Calculated properties

When a neutral Mn vacancy in L10 MnIr (space group P4/mmm) (Mn-rich) is calculated with r²SCAN, the defect formation energy (no ionic relaxation) is 3.47 eV and the change in total magnetic moment is 4.3 Bohr magnetons.
We ran r²SCAN on neutral V_O in SrAlO(BO3) (space group Pccn) (8e site (0.03, 0.54, 0.72), under O-rich conditions) and found that its defect formation energy (no ionic relaxation) is 6.94 eV and its change in total magnetic moment is 0.0 Bohr magnetons.